G0W0@ωB97X-D3(BJ)//ωB97X-D3(BJ) predicts that gaseous Ni(EtCp)2 (name: bis(ethylcyclopentadienyl)nickel) (remark: not checked against measurements) has a binding energy of occupied level 25 (counted from the highest, with levels of like energy grouped) of 14.4 eV, a binding energy of occupied level 26 (counted from the highest, with levels of like energy grouped) of 15.4 eV, a binding energy of occupied level 27 (counted from the highest, with levels of like energy grouped) of 15.4 eV, a binding energy of occupied level 28 (counted from the highest, with levels of like energy grouped) of 16.5 eV, a binding energy of occupied level 29 (counted from the highest, with levels of like energy grouped) of 16.6 eV and a binding energy of occupied level 30 (counted from the highest, with levels of like energy grouped) of 17.5 eV.

G0W0@ωB97X-D3(BJ)//ωB97X-D3(BJ) predicts that gaseous CoCp(thf) (name: (cyclopentadienyl)(tetrahydrofuran)cobalt) (remark: not checked against measurements) has a binding energy of occupied level 25 (counted from the highest, with levels of like energy grouped) of 17.9 eV, a binding energy of occupied level 26 (counted from the highest, with levels of like energy grouped) of 20.6 eV, a binding energy of occupied level 27 (counted from the highest, with levels of like energy grouped) of 20.6 eV, a binding energy of occupied level 28 (counted from the highest, with levels of like energy grouped) of 21.3 eV, a binding energy of occupied level 29 (counted from the highest, with levels of like energy grouped) of 24.6 eV and a binding energy of occupied level 30 (counted from the highest, with levels of like energy grouped) of 25.8 eV.

G0W0@ωB97X-D3(BJ)//ωB97X-D3(BJ) gives gaseous NiH(dmamp) (name: (1-dimethylamino-2-methyl-2-propoxo)hydridonickel) (remark: not checked against measurements) a binding energy of occupied level 25 (counted from the highest, with levels of like energy grouped) of 13.8 eV, a binding energy of occupied level 26 (counted from the highest, with levels of like energy grouped) of 14.5 eV, a binding energy of occupied level 27 (counted from the highest, with levels of like energy grouped) of 14.6 eV, a binding energy of occupied level 28 (counted from the highest, with levels of like energy grouped) of 14.6 eV, a binding energy of occupied level 29 (counted from the highest, with levels of like energy grouped) of 14.7 eV and a binding energy of occupied level 30 (counted from the highest, with levels of like energy grouped) of 15.2 eV.

G0W0@ωB97X-D3(BJ)//ωB97X-D3(BJ) predicts that gaseous PGMEA (name: 1-methoxy-2-propyl acetate) (remark: not checked against measurements) has a binding energy of occupied level 25 (counted from the highest, with levels of like energy grouped) of 32.0 eV and a binding energy of occupied level 26 (counted from the highest, with levels of like energy grouped) of 33.7 eV.

G0W0@ωB97X-D3(BJ)//ωB97X-D3(BJ) predicts that gaseous Rh(EtCp)(CO)2 (name: dicarbonyl(ethylcyclopentadienyl)rhodium) (remark: not checked against measurements) has a binding energy of occupied level 25 (counted from the highest, with levels of like energy grouped) of 27.3 eV and a binding energy of occupied level 26 (counted from the highest, with levels of like energy grouped) of 34.3 eV.

G0W0@ωB97X-D3(BJ)//ωB97X-D3(BJ) predicts that gaseous RhCp(PMe3) (name: (cyclopentadienyl)(trimethylphosphine)rhodium) (remark: not checked against measurements; a ground state's spin is unsure) has a binding energy of occupied level 25 (counted from the highest, with levels of like energy grouped) of 17.9 eV, a binding energy of occupied level 26 (counted from the highest, with levels of like energy grouped) of 21.9 eV, a binding energy of occupied level 27 (counted from the highest, with levels of like energy grouped) of 22.6 eV, a binding energy of occupied level 28 (counted from the highest, with levels of like energy grouped) of 24.4 eV and a binding energy of occupied level 29 (counted from the highest, with levels of like energy grouped) of 26.3 eV.

G0W0@ωB97X-D3(BJ)//ωB97X-D3(BJ) gives gaseous NbF4(NHtBu) (name: (tert-butylamido)tetrafluoroniobium) (remark: not checked against measurements) a binding energy of occupied level 25 (counted from the highest, with levels of like energy grouped) of 35.3 eV and a binding energy of occupied level 26 (counted from the highest, with levels of like energy grouped) of 36.2 eV.

G0W0@ωB97X-D3(BJ)//ωB97X-D3(BJ) gives gaseous FeCp(OH) (name: (cyclopentadienyl)(hydroxo)iron) (remark: not checked against measurements) a binding energy of occupied level 25 (counted from the highest, with levels of like energy grouped) of 29.2 eV.